Computed values

When PbTe (Fm-3m) is measured, the ionisation energy is 5 eV (photoemission threshold). Calculations on the (001) surface of rock-salt PbTe (space group Fm-3m) (6.6 Å film) with PBEsol yield an ionization energy of 4.2 eV.

Calculations on the (010) FeB-type ZrSi surface (d_slab = 7.5 Å) with PBE yield an average DOS within approximately ±0.2 eV of the Fermi level of 0.459 states/eV per atom.

With rev-vdW-DF2, we obtain for the (100) SnSiO4 surface (space group No. 31) (d_slab = 9.0 Å) an ionization energy of 6.6 eV.

Calculations on the (11-20) surface of Al2AsSb (space group R3m) (8.5 Å film) with LAK (remark: doubtful: it includes the strain energy of another functional's geometry) yield a specific surface energy of 0.7 J/m².

Calculations on the (010) HfTiO4 surface (space group No. 7) (d_slab = 4.7 Å) with PBE (remark: doubtful: it includes the strain energy of another functional's geometry) yield a specific surface energy of 0.8 J/m².

With rev-vdW-DF2, we obtain for an I(Te) center (site 5 of 7) in GeBi2Sb2Te7 (space group No. 156) (1 out of 21) (remark: doubtful) a substitution energy E_sub of -0.1 eV.

With PBEsol, we obtain for MgSnN2 (space group No. 160) an a of 3.405 angstrom and a lattice constant c of 16.81 angstrom.

Calculations on the (100) surface of TiNiSi2 (space group Pmn21) (3.8 Å film) with PBEsol yield a mean nearest-neighbour distance of 2.356 angstrom, a vertical distance between the film's topmost and bottommost nuclei of 2.259 angstrom and a minimum interatomic distance of 2.270 angstrom.